{"compound": "Ba2Sr2Bi2Se", "space_group": "I4/mmm", "method": "r2SCAN+rVV10", "bulk over shear modulus": 1.78, "longitudinal sound speed [km/s]": 3.19, "transverse sound speed [km/s]": 1.81, "mean sound speed [km/s]": 2.01, "Debye temperature [K]": 173, "minimum lattice thermal conductivity [W/(m K)]": 0.31}
{"compound": "Ba2TeSe5", "space_group": "Cm", "method": "r2SCAN+rVV10", "gap slope with pressure [meV/GPa]": -48.0, "computed gap slope with log volume [eV]": 1.56, "computed least direct gap slope with log volume [eV]": 0.39, "hydrostatic bulk modulus [GPa]": 32.4}
{"compound": "La2Zn4In3Al", "space_group": "P-4m2", "method": "DFT-r2SCAN", "quadrupole coupling size (Al) [MHz]": 7.92, "highest NQR line (Al) [MHz]": 2.38}
{"compound": "MgVSi2O6", "space_group": "C2/c", "method": "r2SCAN+U", "bulk over shear modulus": 1.94, "longitudinal sound speed [km/s]": 7.84, "transverse sound speed [km/s]": 4.33, "mean sound speed [km/s]": 4.83, "Debye temperature [K]": 645, "minimum lattice thermal conductivity [W/(m K)]": 1.8}
{"compound": "TiVC2", "space_group": "R-3m", "method": "DFT-r2SCAN", "mean Bader charge (Ti) [e]": 1.76, "mean Bader charge (V) [e]": 1.63, "mean Bader charge (C) [e]": -1.70}
{"compound": "SrSc2(SeO3)4", "space_group": "P-1", "method": "DFT-r2SCAN", "energy above hull [meV/atom]": 2, "cohesive energy [eV/atom]": 4.82, "density [g/cm³]": 3.95}
{"compound": "MnAu4In", "space_group": "P4/mmm", "method": "DFT-r2SCAN", "quadrupole coupling size (In) [MHz]": 87.1, "highest NQR line (In) [MHz]": 14.5}
{"compound": "MnNi4Zn7", "space_group": "P-1", "method": "DFT-r2SCAN", "volume [Å³ per atom]": 12.4}
{"compound": "La3RuSn2", "space_group": "Pnma", "method": "DFT-r2SCAN", "electrons per atom (filled shells, Sn 5s)": 1.4, "band centre from the Fermi level (filled shells, Sn 5s) [eV]": -7.08, "electrons per atom (filled shells, Sn 5p)": 2.9, "band centre from the Fermi level (filled shells, Sn 5p) [eV]": -1.73}
{"compound": "CsCuInCl6", "space_group": "C2", "method": "r2SCAN+U+rVV10", "magnetisation [T]": 0.042}
{"compound": "Sc6Mg5Ag", "space_group": "Cmmm", "method": "DFT-r2SCAN", "formation energy [eV per atom]": -0.06}
{"compound": "BaAg2Al3", "space_group": "P6/mmm", "method": "DFT-r2SCAN", "wavelength (dip in reflectance) [nm]": 460, "reflectance (dip in reflectance) [%]": 51}
{"compound": "C19H16BrNO", "space_group": "P21", "method": "r2SCAN+SOC", "valence spin splitting [meV]": 0.00, "conduction spin splitting [meV]": 0.00}
{"compound": "Co(PO4)(OH)", "space_group": "P-1", "method": "DFT-HSE06", "sizes of the largest moments within atomic spheres (Co) [μB]": 0.96}
{"compound": "CsRbZrF6", "space_group": "P-31c", "method": "DFT-r2SCAN", "energy above hull [meV/atom]": 43, "cohesive energy [eV/atom]": 5.02, "density [g/cm³]": 3.37}
{"compound": "ScFeP", "space_group": "P21/m", "method": "DFT-r2SCAN", "nearest neighbours (Fe–P) [Å]": 2.38, "nearest neighbours (Sc–P) [Å]": 2.61}